Formula, Space group, System, Functional, Remark, Result
trigonal TaSn₃S₇Se, P3m1, "niobium substitutional on tantalum (Nb_Ta), substitution level 1/4", HISS, -, electronic DOS in a window of about ±0.4 eV centered on the Fermi energy 0.144 states/eV per atom
rhombohedral Li₆UO₆ (hexalithium uranate), R-3m, "(10-11)-oriented surface, 10.3 Å thick film", HSEsol, -, ionization potential 5.78 eV
monoclinic RhNbO₄(001) slab, P2/c, 5.1 Å thick film, vdW-DF-cx, -, ionization potential 5.55 eV
orthorhombic Nb₃AsP₂(100) slab, Fdd2, 5.9 Å thick film, DFT-PBEsol, -, surface energy σ 2.34 J/m^2
rhombohedral K₄ZnP₂, R-3m, -, PET-MAD-S 1.6 (machine-learned potential), -, formation energy from the elements -0.54 eV atom⁻¹
YSc3CNS2, C2/m, -, PET-OMat-S (machine-learned potential), -, compression modulus 122 GPa
monoclinic AlGaS₃, Cc, -, vdW-DF-cx, doubtful: it includes the strain energy of another functional's geometry, formation energy from the elements -0.93 eV atom⁻¹
tetragonal CoPt₄Ni(101) slab, P4/mmm, 10.5 Å thick film, r2SCAN+rVV10, -, net magnetization 0.76 μB/atom
Sr3CaAl8, Cm, -, DFT-PBEsol, -, lattice parameter along the a axis 9.950 angstrom; unit cell dimension b 5.747 angstrom; unit-cell parameter c 9.981 angstrom
rhombohedral Ba₆Ni₅O₁₅, R32, -, DFT-HSE06, -, calculated maximum gap around the Fermi energy 2.492 eV; calculated gap between the highest occupied and lowest unoccupied levels 2.492 eV; max. atomic spin moment ms 1.729 μB
tetragonal SrRhGa₃(100) slab, I4mm, 10.8 Å thick film, r2SCAN+SOC, doubtful: it includes the strain energy of another functional's geometry, surface energy σ 0.98 J/m^2
monoclinic CaAlSiN₃ (calcium aluminum silicon nitride), P2₁, -, r2SCAN+D3(BJ), -, hole effective mass (harmonic mean over directions) 1.699 m0